First-principles data

Task: estimate the MGGAC result for Ni5PdCu2 (I4/mmm).
Answer: electronic density of states near the Fermi level (within about 0.2 eV) 0.776 states/eV per atom, spin polarisation of the electronic states near the Fermi level -63.52 % and largest local spin magnetic moment μ<sub>spin</sub> 0.781 Bohr magnetons

Task: estimate the HSE06 result for HfAg2 (P4/nmm) (at 5 GPa).
Answer: electronic density of states near the Fermi level (within about 0.2 eV) 0.215 states/eV per atom

Task: estimate the HSE06 result for SrAlPd<sub>2</sub>Ga (I-4m2) (in the unit cell of SrMgPd<sub>2</sub>Ga).
Answer: electronic density of states near the Fermi level (within about 0.2 eV) 0.412 states/eV per atom

Task: estimate the rev-vdW-DF2 result for MoRu<sub>3</sub> (I4/mmm).
Answer: electronic density of states near the Fermi level (within about 0.2 eV) 0.904 states/eV per atom and mean Fermi speed 5.038 10⁵ m/s